With r2SCAN+D3(BJ), we obtain for a free-standing 2D crystal of copper(I) iodide (space group #156) (3L) a harmonic average of the effective mass of holes over crystal directions of 0.557 mₑ.
With DFT (PBE), we obtain for vanadium substituting for Zn in magnesium mercury zinc telluride (MgHgZn₂Te₄) (space group #115) (1-in-8 replacement) a largest single-site spin moment (m_max) of 2.423 Bohr magnetons.
Calculations on MgIn2Se4 (space group R-3m) with rev-vdW-DF2 yield a computed largest gap near E_F of 0.265 eV and a computed gap between the highest occupied and lowest unoccupied levels of 0.265 eV.
Calculations on PtPdSe₂S₂ (space group #14) with HSE06@PBE yield a computed minimum direct band gap of 1.513 eV.